Computed values

When Y3AlN4 (#166) (on the lattice of Sc3AlN4) is calculated with r²SCAN, the calculated Eg is 0.19 eV.